Calculated properties

DFT-r2SCAN run on NaAgIrF6 (P-31c) finished: site moments (Ag) = 0.04 μB, site moments (Ir) = 0.49 μB
r²SCAN+U run on K2CrPu3O12 (Cm) finished: site moments (Cr) = 2.24 μB
DFT-r2SCAN run on Co2NiSi2 (Pmma) finished: site moments (Ni) = 0.07 μB
r²SCAN+rVV10 run on MnHfTe4 (P2/m) finished: site moments (Mn) = 3.75 μB, site moments (Hf) = 0.04 μB